cubic indium sesquioxide, vanadium on the indium site, charge +1, spin 1/2, on the In site with 6 O at a mean 2.19 Å, about C2 symmetry, nucleus: In with 6 O at 2.15 to 2.35 Å, 3.37 Å from the atom with the most spin, mean of 2 alike
functional: r2SCAN on HSE06 geometries
NQCC of ¹¹⁵In: 202 MHz
Voronoi spin population of the atom: 0.002 electrons

wurtzite gallium(III) nitride, vacancy on the nitrogen sublattice next to indium on the gallium site, charge +2, spin 1/2, about Cs symmetry, nucleus: In with 3 N at 2.10 to 2.11 Å, part of the defect and with the most spin
functional: PBEsol on HSE06 geometries
NQCC of ¹¹⁵In: 383 MHz
Voronoi spin population of the atom: 0.215 electrons

monoclinic IGZO (P2/m), tungsten on the indium site next to magnesium on the zinc site, Ga and Zn ordered in rows, charge +2, spin 1/2, on the In site with 6 O at a mean 2.19 Å, about C1 symmetry, nucleus: In with 6 O at 2.13 to 2.31 Å, 3.33 Å from the atom with the most spin
functional: DFT-HSE06
remark: sensitive to the k-mesh
NQCC of ¹¹⁵In: 155 MHz
quadrupolar asymmetry parameter ηQ: 0.77
Voronoi spin population of the atom: 0.002 electrons
net s-electron spin within the atom's projector augmented-wave sphere: 0.001 electrons